Calculated properties

formula, space group, system, theory, remark, result
Pb3Si2, R-3m, on the lattice of Sn3Si2, r2SCAN, -, density of states within about 0.2 eV of the Fermi level 0.115 states/eV per atom
ZrSi3CGe3, Amm2, -, LDA, doubtful, density of states within about 0.2 eV of the Fermi level 0.387 states/eV per atom
intermetallic HfScAu8Zn2, P-1, at 4.5 GPa, LDA, -, volume 16 Å³/atom
intermetallic Rh3PtAl4, P4/mmm, -, HSE06, -, density of states within about 0.2 eV of the Fermi level 0.263 states/eV per atom
TiGeO4, C2/m, -, DD-r²SCANH, -, calculated smallest direct gap 5.579 eV
Rb2CdF2I2, I4/mmm, -, BEEF-vdW, -, elastic constant C13 4.93 GPa; elastic constant C33 19.00 GPa; elastic constant C44 4.60 GPa; Poisson's ratio (Hill average) 0.268; longitudinal speed of sound in a polycrystal 2.424 km/s; transverse speed of sound in a polycrystal 1.364 km/s
InAlGa2As2Sb2, Pm, -, LDA, -, volume 26 Å³/atom
TlGeSbI6, P312, -, WC, -, hole mass (harmonic mean over directions) 0.352 m_e
intermetallic HfPtGa, P6_3/mmc, -, MACE-MPA-0 (machine-learned potential), -, bulk modulus 156 GPa
K3NaAg2Te3, Amm2, -, HSE06, -, hole mass (harmonic mean over directions) 0.308 m_e
PbSi4C4Sn, P3m1, -, HSE06, -, density of states within about 0.2 eV of the Fermi level 0.133 states/eV per atom
Cd2Hg2SSeTe2, Amm2, -, LDA, -, energy of formation -0.3 eV/atom
intermetallic ZrPtSn, F-43m, -3% uniaxial strain along [001], r2SCAN, -, volume 21 Å³/atom
intermetallic FeCo4Ni, P3m1, -, SevenNet-l3i5 (machine-learned potential), -, shear modulus (Hill average) 100.4 GPa; Young's modulus (Hill average) 258.9 GPa; elastic constant C11 335.0 GPa; elastic constant C12 145.9 GPa; elastic constant C13 113.3 GPa; elastic constant C33 431.5 GPa
Pb2CdSe2Te, P3m1, -, LDA, -, bulk modulus 60 GPa
Al4BP5, R3m, on the lattice of Al4BAs5, PBEsol, -, calculated smallest direct gap 0.794 eV